Calculated properties

compound  space group  system  method  remark  surface energy σ [J m⁻²]
tetragonal Mo8 Nb1(110)  I4/mmm  13.3 Å film  PET-OMAD-S (machine-learned potential)  -  3.02
tetragonal Ga1 K1 Po2(101)  I4/mcm  11.0 Å film  TM  doubtful: it includes the strain energy of another functional's geometry  0.34
orthorhombic La3 O6 Sc1(010)  Amm2  4.7 Å film  r2SCAN+D3(BJ)  doubtful: the cell's symmetry or starting geometry may have kept it from a lower structure  2.21
rhombohedral Al6 Co1 Ni1(11-20)  R3m  6.9 Å film  EAM (force field)  -  1.18
W2RuPt  I4/mmm  (100) surface, 3.9 Å film  r2SCAN+SOC  -  3.19
orthorhombic Ag1 Al3(100)  Pmmn  4.4 Å film  EAM (force field)  -  1.14
LiCe2O3H  Immm  (100) surface, 8.6 Å film  GGA-PBEsol  -  1.17
rhombohedral Ag2 Al1 Cu1 Sc4(11-20)  R-3m  9.5 Å film  HISS  doubtful: it includes the strain energy of another functional's geometry  1.34